Calculated properties

Task: estimate the r²SCAN result for In11S16 (P-4m2).
Answer: mean atoms-in-molecules (AIM) charge on In 1.40 e and mean atoms-in-molecules (AIM) charge on S -0.96 e

Q: What does r²SCAN give for Cs₇Au₄At (#8)?
A: The mean atoms-in-molecules (AIM) charge on Cs is 0.70 e, the mean atoms-in-molecules (AIM) charge on Au is -1.01 e and the mean atoms-in-molecules (AIM) charge on At is -0.84 e.

Q: What does r²SCAN give for Ag(O2)F (C2221)?
A: The mean atoms-in-molecules (AIM) charge on Ag is 0.96 e, the mean atoms-in-molecules (AIM) charge on O is -0.11 e and the mean atoms-in-molecules (AIM) charge on F is -0.74 e.

Task: estimate the r²SCAN result for YMn3Si2 (C2/m).
Answer: mean atoms-in-molecules (AIM) charge on Y 1.68 e, mean atoms-in-molecules (AIM) charge on Mn 0.20 e and mean atoms-in-molecules (AIM) charge on Si -1.14 e

Q: What does r²SCAN give for YScRh₄Ga₂ intermetallic (#123)?
A: The mean atoms-in-molecules (AIM) charge on Y is 1.60 e, the mean atoms-in-molecules (AIM) charge on Sc is 1.58 e, the mean atoms-in-molecules (AIM) charge on Rh is -0.93 e and the mean atoms-in-molecules (AIM) charge on Ga is 0.27 e.

Task: estimate the r2SCAN+U result for Pb₂Ni(PO₄)₂ (#14).
Answer: mean atoms-in-molecules (AIM) charge on Pb 1.52 e, mean atoms-in-molecules (AIM) charge on Ni 1.41 e, mean atoms-in-molecules (AIM) charge on P 3.86 e and mean atoms-in-molecules (AIM) charge on O -1.52 e

Task: estimate the r²SCAN result for La₂Cu₄Zn₃Ga intermetallic (#115).
Answer: mean atoms-in-molecules (AIM) charge on La 1.51 e, mean atoms-in-molecules (AIM) charge on Cu -0.53 e, mean atoms-in-molecules (AIM) charge on Zn -0.21 e and mean atoms-in-molecules (AIM) charge on Ga -0.27 e

Task: estimate the r2SCAN+rVV10 result for CaMgBi₂ intermetallic (#129).
Answer: mean atoms-in-molecules (AIM) charge on Ca 1.40 e, mean atoms-in-molecules (AIM) charge on Mg 1.49 e and mean atoms-in-molecules (AIM) charge on Bi -1.45 e

Task: estimate the r2SCAN+U+rVV10 result for Rb₂AgCuBr₄Cl₂ (#139).
Answer: mean atoms-in-molecules (AIM) charge on Rb 0.87 e, mean atoms-in-molecules (AIM) charge on Ag 0.71 e, mean atoms-in-molecules (AIM) charge on Cu 0.76 e, mean atoms-in-molecules (AIM) charge on Br -0.50 e and mean atoms-in-molecules (AIM) charge on Cl -0.60 e

Task: estimate the r²SCAN result for Pt₂Cu₅Au₂ intermetallic (#12).
Answer: mean atoms-in-molecules (AIM) charge on Pt -0.45 e, mean atoms-in-molecules (AIM) charge on Cu 0.30 e and mean atoms-in-molecules (AIM) charge on Au -0.30 e

Task: estimate the r2SCAN+rVV10 result for SnSO4 (Pnma).
Answer: mean atoms-in-molecules (AIM) charge on Sn 1.60 e, mean atoms-in-molecules (AIM) charge on S 4.06 e and mean atoms-in-molecules (AIM) charge on O -1.42 e

Q: What does r²SCAN give for SrMn5P3 (Cmcm)?
A: The mean atoms-in-molecules (AIM) charge on Sr is 1.41 e, the mean atoms-in-molecules (AIM) charge on Mn is 0.56 e and the mean atoms-in-molecules (AIM) charge on P is -1.40 e.